Computed values

Calculations on monoclinic CdKCsO2 (space group C2/c) with r2SCAN yield an E_f of -1.27 eV atom⁻¹.

With HSE06, we obtain for monoclinic silver diphosphide (space group P21/c) a calculated minimum vertical gap between the valence and conduction bands of 1.35 eV.

Calculations on Fr2NiCl4 (space group Cmcm) with r2SCAN+U yield a maximum atomic magnetic moment μ_max of 1.67 μ_B, a μ0M of 0.00 T and a lowest energy among non-FM spin configurations, referenced to FM of -3.8 meV per magnetic atom.

With r2SCAN, we obtain for cubic Zn2Co3Fe11 (space group Pm-3m) a magnetic moment per atom of 2.19 μB/atom.

With PBE, we obtain for orthorhombic CuNaCs2Cl4 (space group Fddd) a volume of 33.9 Å³/atom.

Calculations on orthorhombic Zn3Rh5Ba4 (space group Amm2) with r2SCAN yield a mass density of 8.19 g/cm3, a formation energy with respect to competing phases of 110 meV per atom, a cohesive energy of 3.56 eV atom⁻¹ and a DOS at the Fermi level of 0.41 per eV per atom.

With r2SCAN, we obtain for half-Heusler BiPtGd a mass density of 12.15 g/cm3, a cohesive energy of 5.12 eV atom⁻¹ and a DOS at the Fermi level of 0.01 per eV per atom.

Calculations on cubic AgCs3I4 (space group I-43m) with HSEsol yield a volume of 45.1 Å³/atom.

With HSE06, we obtain for monoclinic Sn3Sc2I8Br4 (space group P2) a calculated minimum vertical gap between the valence and conduction bands of 2.76 eV.

Calculations on trigonal PdKNO5 (space group P3) with a learned potential, harmonic, on a structure that the potential relaxed and DFT didn't yield a lowest zone-center optical phonon frequency (MLIP, imaginary shown as negative) of -20 1/cm, a highest zone-centre mode wavenumber from an ML force field neglecting LO/TO splitting of 1425 1/cm, a lowest vibrational wavenumber among modes that double the unit cell (machine-learned force field, negative when imaginary) of -20 1/cm, a most negative phonon frequency (MLIP, 0 if no imaginary modes) of -20 1/cm and a maximum phonon frequency (machine-learning potential) of 1480 1/cm.

With r2SCAN+rVV10, we obtain for cubic ReVCl6 (space group Fm-3m) a maximum atomic magnetic moment μ_max of 2.34 μ_B, a μ0M of 0.00 T and a lowest energy among non-FM spin configurations, referenced to FM of -210 meV per magnetic atom.

Calculations on Si5As3H (space group C2/m) (gap: G0W0, wavelength: 589, thickness: 500) with r2SCAN+rVV10 with independent particles and G0W0's gap, at long wavelengths yield a n(0) (IPA) of 2.97 and an independent-particle birefringence Δn in the long-wavelength limit of 0.284.

Calculations on rhombohedral V2LiNaCl6 (space group R3) with r2SCAN yield a maximum atomic magnetic moment μ_max of 2.46 μ_B, a μ0M of 0.00 T and a lowest energy among non-FM spin configurations, referenced to FM of -12 meV per magnetic atom.

With PBE, we obtain for NiAsS (space group P213) a bulk modulus B of 111 GPa.

With r2SCAN+rVV10, we obtain for cubic SnAuAc (space group F-43m) a bulk modulus B of 71 GPa.

With PBE0, we obtain for orthorhombic boron phosphate (space group C2221) a magnetic moment per atom of 0.00 μB/atom.